Calculated properties

When GaScCu<sub>2</sub>O<sub>4</sub> (space group P-3m1) is calculated with r²SCAN, the vibrational free energy F<sub>vib</sub> at T = 50 K is 63 meV atom⁻¹, the vibrational free energy F<sub>vib</sub> at T = 100 K is 61 meV atom⁻¹, the vibrational free energy F<sub>vib</sub> at T = 200 K is 50 meV atom⁻¹, the vibrational free energy F<sub>vib</sub> at T = 298 K is 32 meV atom⁻¹, the vibrational free energy F<sub>vib</sub> at T = 600 K is -61 meV atom⁻¹ and the vibrational free energy F<sub>vib</sub> at T = 1000 K is -240 meV atom⁻¹.
We ran r2SCAN+rVV10 on Ba<sub>8</sub>As<sub>5</sub>F (space group I-4) (remark: has imaginary modes; without LO-TO splitting) and found that its highest Γ-point phonon frequency is 150 cm⁻¹.